Computed values

amorphous InGaZnO4 with a low mass density of 5.24 g cm⁻³, Zn atom (bonded to 5 O; 3.96 Å from the defect) at interstitial H (charge -1; as H on metal; nearest metals Ga at 1.6 Å, Ga at 2.5 Å, In at 2.7 Å, Ga at 3.2 Å and Ga at 3.8 Å) by DFT-r2SCAN (remark: such values missed their lab check; a learned potential made the glass; usually not the lowest form at this charge) -> quadrupole coupling C_Q of ⁶⁷Zn 16.2 MHz, field-gradient asymmetry η 0.82
interstitial B at the (112)[1-10] symmetric tilt grain boundary in C11b MoSi2, number of solute atoms per unit GB area = 1.22 nm⁻² by DFT-r2SCAN -> shortest B-Mo distance 2.17 Å, shortest B-Si distance 2.23 Å, expansion normal to the boundary, relative to the clean one 0.03 Å
O-covered Ru(10-10) at a coverage of 17.4 O atoms/nm², starting from the clean surface, reaction H2O(g) → O(surface) + H2(g), periodic surface cell, 0.92 nm² in area by rev-vdW-DF2//r2SCAN+rVV10 (remark: r2SCAN+rVV10 missed its lab check; a rebuilt layer, which a real surface needn't reach; r2SCAN+rVV10's magnetism here may be an artefact) -> mean reaction energy (from zero up to this coverage) 0.34 eV
methylated amorphous SiO2 (a model of SiOCH), with 2.8 Si-CH3 and 1.4 OH per nm², inhibitor layer of (3-aminopropyl)triethoxysilane (bound by APTES + H* → SiC7H18NO2* + C2H6O), 1.45 nm² cell by rev-vdW-DF2//r2SCAN+rVV10 (remark: r2SCAN+rVV10 missed its lab check on layers' densities and losses; another form might fill its gaps; one patch of a glass that a learned potential made; the slab may have a lower form; this layer may not form) -> saturation coverage (until sites run out or further molecules gain over 0.6 eV less than the first) 0.7 molecules per nm²